When Li2SiO3 (space group Cmc2_1) is calculated with a fit to the RPA's screening (on r2SCAN's bands), the inverse screening length is 1.41 Å⁻¹. We ran a fit to the RPA's screening (on r2SCAN's bands) on luzonite-type In0.25Ga0.75P and found that its inverse screening length is 1.22 Å⁻¹. When MgSn2O3 (space group R-3) is calculated with a fit to the RPA's screening (on r2SCAN's bands), the inverse screening length is 1.16 Å⁻¹. We ran a fit to the RPA's screening (on r2SCAN's bands) on lapieite (CuNiSbS3) and found that its inverse screening length is 1.28 Å⁻¹. We ran a fit to the RPA's screening (on r2SCAN's bands) on K2CdO2 (space group Pbcn) and found that its inverse screening length is 1.30 Å⁻¹. When CaCO3 (space group P-1) is calculated with a fit to the RPA's screening (on r2SCAN's bands), the inverse screening length is 1.46 Å⁻¹. When ottemannite Sn2S3 is calculated with a fit to the RPA's screening (on r2SCAN's bands), the inverse screening length is 1.27 Å⁻¹. When RuMo2Se4 (space group P-1) is calculated with a fit to the RPA's screening (on r2SCAN's bands), the inverse screening length is 1.31 Å⁻¹. We ran a fit to the RPA's screening (on r2SCAN's bands) on CuGa2AsTe2 (space group I-4m2) and found that its inverse screening length is 1.18 Å⁻¹. When Bi3InS6 (space group R3m) is calculated with a fit to the RPA's screening (on r2SCAN's bands), the inverse screening length is 1.22 Å⁻¹. We ran a fit to the RPA's screening (on r2SCAN's bands) on CuPt-ordered Ga2AsP (space group R3m) and found that its inverse screening length is 1.23 Å⁻¹. We ran a fit to the RPA's screening (on r2SCAN's bands) on AgCd2InS4 (space group I-42m) and found that its inverse screening length is 1.22 Å⁻¹.